Computed values

crystal & space group & case & method & remark & surface energy per unit area [J/m2] \\
\hline
BaPdP (11$\bar{2}$0) surface & P6$_3$/mmc & 4.2 Å thick film & HSE06 hybrid DFT & doubtful: it includes the strain energy of another functional's geometry & 0.8 \\
Li$_3$Ba$_2$NbN$_4$ (001) surface & C2/c & 14.3 Å thick film & r²SCAN+SOC & doubtful: it includes the strain energy of another functional's geometry & 0.9 \\
CaAlF6 & Fm-3m & (001) surface, 12.1 Å film & WC & doubtful: it includes the strain energy of another functional's geometry & 0.3 \\
CsCl-type CaPd (110) surface & - & 7.4 Å thick film & DFT (PBEsol) & - & 0.8 \\
TiRuO$_3$ (100) surface & P2$_1$/m & 10.4 Å thick film & r2SCAN meta-GGA & - & 1.5 \\
WPtAu (100) surface & P4/nmm & 4.2 Å thick film & r2SCAN meta-GGA & - & 2.2 \\
Cs2NaTiCl6 & Fm-3m & (110) surface, 14.6 Å film & r2SCAN meta-GGA & doubtful: the reference from which the result counts may be unsound & 0.1 \\
Ca$_6$Mg$_2$N (111) surface & Fm$\bar{3}$m & 17.7 Å thick film & HSEsol & doubtful: it includes the strain energy of another functional's geometry & 0.6 \\
SrNi$_2$Si$_2$N (100) surface & I4/mmm & 5.7 Å thick film & HSE06 hybrid DFT & doubtful: it includes the strain energy of another functional's geometry & 1.4 \\
Hf3TaNi2 & Fmm2 & (110) surface, 6.6 Å film & BEEF-vdW & doubtful: it includes the strain energy of another functional's geometry & 2.2 \\
InGa4As4Sb & Imm2 & (100) surface, 4.1 Å film & r2SCAN meta-GGA & - & 0.5 \\
Pd$_7$Au$_5$ (100) surface & C2/m & 19.2 Å thick film & DFT (PBEsol) & - & 1.5 \\